First-principles data

Crystal	Symmetry	Case	Theory	net unpaired spin on all carbon atoms combined [electrons]	net unpaired spin on all phosphorus atoms combined [electrons]	net unpaired spin on all silicon atoms combined [electrons]
3C-SiC	F-43m	P on Si's site next to a vacancy of C, 3C polytype, charge +2, spin 1/2, about C3v symmetry	DD-PBE0 on HSE06 geometries	0.33	0.33	0.34